compound, symmetry, method, ΔEf [eV atom⁻¹]
Ag1 Bi1 Se1, "Pnma, No. 62", DFT-PBEsol, -0.02
Mg1 Pt1 Rh1 Sc1, "F-43m, No. 216", DFT-PBEsol, -0.92